Simulation summary

With PBEsol+DMFT, we obtain for WMoIrPt (Pmmm, No. 47) a max. long-lived d moment (PM state) of 0.137 μ_B, a max. instantaneous d moment of 1.743 μ_B and a m*/m_band of 1.071.

With HISS, we obtain for Pt2Pd (I4/mmm, No. 139) a calculated bandgap of 0.00 eV.

With DFT-HSE06, we obtain for SnTaNbO6 (Cm, No. 8) (-0.5% biaxial strain in the (001) plane) a lattice strain perpendicular to the (001) planes of 0.815 %.

With rVV10, we obtain for TiTaCSe2 (P3m1, No. 156) (remark: without LO-TO splitting) an ω_max(Γ) of 534 cm-1.

Calculations on YAgSeS (P3m1) (-1% biaxial strain in the (0001) plane) with DFT-r2SCAN yield a lattice strain perpendicular to the (0001) planes of 0.967 %.

With DFT-r2SCAN, we obtain for tetragonal SnTiO3 (P4mm, No. 99) a V/N of 13.2 A^3/atom.

Calculations on Ti3C2Ge (P6_3/mmc, No. 194) (-0.8% biaxial strain in the (0001) plane) with DFT-r2SCAN yield a ρ(300 K) of 16.7 micro-ohm cm. When unstrained Ti3C2Ge (312 MAX phase, P63/mmc) is measured, the resistivity is 28 μΩ cm (300 K).

Calculations on ZrPt2S2Se4 (C2/m, No. 12) (on the lattice of ZrSn2S2Se4) with rVV10 yield a lowest ω_opt(Γ) (< 0 if imaginary) of -57.72 cm-1.

Calculations on Mg4ZnCd3Hg4 (P-43m) with DFT-r2SCAN yield a lowest ω_opt(Γ) (< 0 if imaginary) of 22.97 cm-1.

Calculations on In2AlGaP3As (Cm, No. 8) (-1% biaxial strain in the (010) plane) with DD-r²SCANH yield a calculated minimum direct energy gap of 2.010 eV.

With DFT-r2SCAN, we obtain for TiIrGe (P-6m2, No. 187) (-1.5% uniaxial strain along [0001]) a length of lattice vector a of 4.262 Å, a lattice parameter c of 2.822 Å, a mass per unit volume of 11.70 g/cc, a mean NN distance of 2.581 Å, a shortest bond length from Ti to its first coordination sphere of 2.822 Å and a d_max from Ti to its first coordination shell of 2.837 Å.

Calculations on RhCu2 (Immm, No. 71) with DFT-PBEsol yield a V/N of 12.2 A^3/atom.

With DD-r²SCANH, we obtain for ScNaTe2 (P-42_1m, No. 113) a calculated minimum direct energy gap of 1.461 eV.

Calculations on Ni2AgCuIn2 (P3m1, No. 156) with AM05 yield a density of states N(E) averaged over approximately E_F ± 0.2 eV of 0.479 states/eV per atom.

Calculations on LaMnAsO6 (P312, No. 149) with DFT-r2SCAN yield a hole effective mass (harmonic mean over directions) of 2.354 m_0 and a maximum local spin moment of 2.617 μ_B.

Calculations on BaMgCu (P-6m2, No. 187) with DFT-r2SCAN yield a lowest ω_opt(Γ) (< 0 if imaginary) of 69.57 cm-1.

Calculations on Sn3Pb (Pm-3m, No. 221) with DFT-PBEsol yield a maximum zone-centre vibrational frequency of the computational cell of 86.32 cm-1 and a mixing enthalpy (reference states: Pb and Sn, both in space group Fm-3m) of 10.04 meV per atom.

Calculations on ordered ZnS0.8Te0.2 (R3m, No. 160) with DFT-r2SCAN yield a length of lattice vector a of 3.913 Å, a lattice parameter c of 48.07 Å, a mass per unit volume of 4.553 g/cc and a mean NN distance of 2.357 Å.

With DFT-HSE06, we obtain for Pb2OFBr (Cmme, No. 67) a V/N of 22.5 A^3/atom.

With BEEF-vdW, we obtain for Ta4Cr3 (P6/mmm, No. 191) a density of states N(E) averaged over approximately E_F ± 0.2 eV of 0.805 states/eV per atom, a shear modulus (VRH average) of 81.54 GPa, a Young's modulus (Voigt–Reuss–Hill average) of 217.7 GPa, an elastic stiffness constant C11 of 344.5 GPa, an elastic stiffness constant C12 of 191.2 GPa and an elastic stiffness constant C13 of 134.4 GPa.

With DFT-HSE06, we obtain for SnGeSi4 (P3m1) (+0.8% uniaxial strain along [0001]) an E_strain of 0.744 meV per atom and an applied uniaxial stress (σ > 0 for tension) of 1.300 GPa.

With DFT-PBEsol, we obtain for MgPtPd2 (P4/mmm, No. 123) (-2% biaxial strain in the (001) plane) a V/N of 14.7 A^3/atom.

With DFT-PBEsol, we obtain for NbTiN2 (Pmc2_1, No. 26) a V/N of 10.1 A^3/atom.

Calculations on LaCdAsO (P4/nmm, No. 129) with DD-RSH-CAM yield a calculated minimum direct energy gap of 1.954 eV.

Calculations on Ag2WTe4 (I-42m) with DFT (LDA) (remark: without LO-TO splitting) yield an ω_max(Γ) of 231 cm-1.

Calculations on Mg2Zn2STe3 (Pm, No. 6) with PET-OMat-S (machine-learned potential) (remark: without LO-TO splitting) yield an ω_max(Γ) of 301 cm-1.

With DFT-PBEsol, we obtain for Ti3Si (I4/mmm, No. 139) a V/N of 15.2 A^3/atom.

With DFT-r2SCAN, we obtain for PbAg2S2 (P-3m1, No. 164) (on the lattice of BaAg2S2) (remark: without LO-TO splitting) an ω_max(Γ) of 225 cm-1.

Calculations on B3N2P (I-4m2, No. 119) (-0.75% biaxial strain in the (110) plane) with GAM yield an E_strain of 1.935 meV per atom and a mean in-plane stress σ_∥ (positive = tensile) of -4.870 GPa.

With PET-OMat-S+D3(BJ) (machine-learned potential), we obtain for SrCa2Te3 (P-3m1) a lowest ω_opt(Γ) (< 0 if imaginary) of 70.47 cm-1, a direction-averaged lattice contribution to the thermal conductivity at 300 K of 6.468 W/m·K, a phonon thermal conductivity perpendicular to the c-axis at 300 K of 6.440 W/m·K, a κ_L along the c axis at 300 K of 6.524 W/m·K and a directionally averaged lattice thermal conductivity at 300 K without isotope scattering of 6.681 W/m·K.

With GFN1-xTB (tight binding), we obtain for c-boron arsenide (-0.8% uniaxial strain along [110]) an E_strain of 0.835 meV per atom and an applied uniaxial stress (σ > 0 for tension) of -2.583 GPa.

Calculations on Ti3V3C4Si2 (P3m1, No. 156) with PET-OMAD-S (machine-learned potential) yield a lowest ω_opt(Γ) (< 0 if imaginary) of 97.28 cm-1.